The calcium–fluorine complex (CaY–FO) in cubic yttrium(III) oxide (Ia-3, cubic) (charge +1, spin 1/2, on the Y site with 6 O at a mean 2.28 Å, about C1 symmetry, nucleus: O with 4 Y at 2.26 to 2.34 Å, 2.86 Å from the atom with the most spin) was studied in DD-PBE0 on HSE06 geometries, where its ¹⁷O A<sub>iso</sub> equals -6.84 MHz, its A<sub>dip</sub>(¹⁷O) (A∥ = A<sub>iso</sub> + 2A_dip) equals -9.15 MHz, its oxygen-17 quadrupole coupling constant (QCC) equals -1.39 MHz and its spin density integrated over the atom's Voronoi cell equals 0.052 electrons. interstitial nitrogen near the interface of SiO<sub>2</sub> on Si<sub>3</sub>N<sub>4</sub> (distance to interface 1 = 1.7 Å, in a-SiO<sub>2</sub>, CN(Si) = 3 at q = +1, CN(Si) = 2 at q = -3) was studied in DFT-HSE06 (remark: one site in one model; the defect moves or rebonds away from this site), where its total spin magnetization in charge state +1 equals 0.00 Bohr magnetons, its shortest bond length of the N atom, to Si, charge state +1 equals 1.655 Å and its IAO charge of the N atom, charge state +1 equals -1.14 e. The reaction HfH* + F* + H2(g) → HfH2* + HF(g) at the added Hf atom (originally bonded to 6 F) on HfF4(100) with one added HfF4 unit (1.52 nm² cell) was studied in RPBE//r2SCAN+rVV10 (remark: not checked against measurements), where its reaction energy of the ligand's uptake equals 1.84 eV. Within DFT-PBEsol, interstitial O at the Σ3 (112)[1-10] symmetric tilt grain boundary in L12 Al3Sc (one solute per 1.64 nm² of boundary area) (remark: not checked against measurements; the cut leaves faces that lie above the crystal's plain ones) is found to have a ΔW<sub>sep</sub> per solute atom (Rice-Wang), solute at the most stable site of either fracture surface, negative for embrittlement of -1.23 eV. A Ga atom (bonded to 4 O; to 5 O without the defect; 2.04 Å from the defect) at an O vacancy holding two H (charge +2; as one H on metal and a hydroxyl; the missing O was bonded to 3 Ga; nearest metals Ga at 1.9 Å, Ga at 2.0 Å, Ga at 2.1 Å, Zn at 3.0 Å and Ga at 3.1 Å) in amorphous GaZnO_x (Ga/Zn = 5/1) was studied in DFT-r2SCAN (remark: such values missed their lab check; a learned potential made the glass), where its ⁷¹Ga quadrupolar coupling constant C_Q equals -21.6 MHz and its EFG tensor asymmetry equals 0.54. Within PBE0-D3(BJ)/SMD//B3LYP-D4, H<sub>3</sub>PO<sub>4</sub>-assisted hydrolysis of the Si–Ge bond in the SiGe cluster model SiH<sub>2</sub>(OH)-GeH<sub>3</sub> in aqueous solution (direct mechanism with no adduct intermediate, 3 additional explicit waters, etchant concentration 1 mol/L) (remark: this method missed its lab check; in ωB97M-V/SMD it lies below a neighboring minimum, so is no barrier from that side) is found to have a Gibbs free energy of the second transition state (H transfer) relative to the separated reactants at 25 °C of 61.8 kJ/mol. Within r2SCAN molecular dynamics, the recoil ejection of Mo from the surface of initially bare Mo(110), then modified (added H: 21.5 per nm²) (kick along the outward normal to the Mo atom, which has 10 Mo-Mo and 4 Mo-H bonds to the surface and lies 1.17 Å below the highest atom, 0.84 nm² cell at 0 K, one trajectory after a recoil of 10.13 eV) is found to have a restoring force on Mo at 13.22 fs of 2.88 eV/Å, a restoring force on Mo at 23.97 fs of 1.86 eV/Å, a restoring force on Mo at 37.17 fs of 2.05 eV/Å, a restoring force on Mo at 52.57 fs of 2.76 eV/Å, a restoring force on Mo at 67.97 fs of 3.03 eV/Å and a restoring force on Mo at 85.57 fs of 3.69 eV/Å. gaseous CoCp(CO)(thf) (name: carbonyl(cyclopentadienyl)(tetrahydrofuran)cobalt) was studied in ωB97M-V//ωB97X-D3(BJ) (remark: a ground state's spin is unsure; spin-contaminated), where its cobalt 3d content of the orbital vacated by vertical electron removal equals 45 %, its carbon 2p content of the orbital vacated by vertical electron removal equals 43 % and its RMS radius of the orbital vacated by vertical ionization equals 1.8 Å. Within PBEsol with a finer k-mesh on r2SCAN+rVV10 geometries, an MFM capacitor at V = 0 (film: Pca21 Hf<sub>0.5</sub>Zr<sub>0.5</sub>O<sub>2</sub> (001), both electrodes: Mo (110)) (8 cation planes thick, ordered alloy, bcc Mo strained to fit the film, single domain, polarization counted from cubic fluorite, with In in place of all the outermost cations and 1/2 O removed for each outermost cation at its top interface, at the bottom electrode) (remark: the same calculation in r2SCAN+rVV10 missed its lab check; an interface reacted; includes any change in the interface's bonding) is found to have a change in electron Schottky barrier height on polarization reversal (P away from minus toward the electrode) of 0.30 eV. Within DFT-r2SCAN, Sb-substituted Si<sub>3</sub>Ge (P-4m2, 1.04% of Si atoms replaced, dopant density 3.8×10²⁰ cm⁻³) (ordered alloy, neutral dopants (periodic supercell), site neighbored by 2 Si and 2 Ge, pristine r2SCAN lattice, site symmetry mm2, spin-orbit coupling excluded) (remark: the same calculation in HSE06 missed its lab check; another form is close in energy, and other methods may prefer it) is found to have a theoretical change in E<sub>g</sub> on adding as many electrons to the undoped host in jellium of 0.000 eV. Within r2SCAN+rVV10, a bilayer of BiTeBr (Te-Bi-Br from the bottom) sliding from AbC AbC to AbC BcA stacking (sites labeled bottom to top, uppercase for anions and lowercase for cations) (remark: not checked against measurements) is found to have a magnitude of the vacuum-level difference across a freestanding BiTeBr layer on this lattice of 0.798 V, a Δ(V<sub>vac</sub>,top − V<sub>vac</sub>,bottom) of 24.2 mV, a switchable 2D polarization (half the absolute change in out-of-plane dipole moment per unit area) of 0.107 pC/m, an AbC AbC-stacked interlayer binding energy of 13.15 meV/Å², a ΔE<sub>slide</sub> out of AbC AbC stacking of 21.20 meV per unit cell and an interlayer sliding barrier per area (AbC AbC start) of 1.338 meV/Å². An O atom (bonded to 2 In and 2 Ga; 3.54 Å from the defect) at an O vacancy with one H 2.7 Å away (charge -1; as H on metal; the missing O was bonded to 1 In and 2 Ga; the metals nearest to the vacant site are Ga at 0.8 Å, In at 2.3 Å, Ga at 2.8 Å, Ga at 3.2 Å and Ga at 3.5 Å) in amorphous In-Ga oxide (In:Ga = 1:2) was studied in HSE06 on r2SCAN geometries (remark: such values missed their lab check; a learned potential made the glass; metals trap two of the electrons, and in HSE06 such forms are almost never as stable as charge +1), where its ¹⁷O quadrupolar coupling constant C_Q equals -2.41 MHz. The carbon–sulfur complex (CO–SO) in baddeleyite-type hafnium dioxide (charge +2, on the O site with 3 Hf at 2.04 to 2.14 Å, atom: C with 1 O at 1.53 Å, 1 S at 1.84 Å and 2 Hf at 2.16 to 2.30 Å, part of the defect) was studied in HSE06 ΔSCF on r2SCAN geometries (remark: such values missed their lab check), where its C 1s core-level binding energy shift relative to interstitial C in charge state +4 equals -7.12 eV. Within transition-state theory on r2SCAN+rVV10, one H2O molecule in GeSe<sub>2</sub> in non-crystalline form (at the bottleneck in one periodic cell, closest contact 2.30 Å between H of the gas and Se of the glass, opening centred 1.84 Å from the nearest atom of the undisturbed structure) (remark: not checked against measurements; a learned potential made the glass; a lower path may be missing; uncertain by an order of magnitude or more; a real film may be far more permeable) is found to have a log10 of that cell's dilute-gas permeability in mol/(m s Pa) at 200 °C of -15.8 and a log10 of that cell's dilute-gas permeability in mol/(m s Pa) at 400 °C of -15.5. Within rev-vdW-DF2, the band of the C-H stretch of CH bonded to three C (the higher in wavenumber of 2 such; 3 modes per cell) at the reacting site after the step C-H* + Hf(NMe2)4 → C-Hf(NMe2)3* + HNMe2 on H/diamond(111) (one H on each outermost C) (0.9 nm² supercell) (remark: the product may have lower forms) is found to have an intensity-weighted mean harmonic frequency of 2931 cm^-1. one Ar atom on free-standing monolayer 1H-MoS2 with a vacancy of one Mo and three of its S neighbours (cut from the upper face) was studied in rev-vdW-DF2 on r2SCAN+rVV10 geometries (remark: r2SCAN+rVV10 missed its lab check on the few such cases measured; the defect has reconstructed, with an atom moved to another site), where its adsorption energy E<sub>ads</sub> (upper-face physisorbed state, negative if bound) equals -0.108 eV, its relative energy ΔE at the minimum within the pore (free-gas reference) equals -0.129 eV and its adsorption energy (in its physisorption well on the way out below, negative if bound) equals -0.140 eV.